Calculations on a vacuum-separated ZrO2 (100) slab containing 8 cation planes and constructed from the tetragonal structure (space group P42/nmc) (indexed on a 3.6 × 3.6 × 5.2 Å cell, with 3 × (O replaced by 2 F) on each face per 37 Å² cell) with r2SCAN+rVV10 (remark: not checked against measurements; it may have no barrier to the lower form; only metastable) yield an in-plane surface stress τ in the direction of the 5.20 Å cell vector (positive in tension) of 2.14 N/m, a surface stress in the in-plane direction orthogonal to the 5.20 Å edge of the surface cell (positive values tensile) of -0.66 N/m and an unsigned shear surface stress along the cell's 5.20 Å side of 0.34 N/m.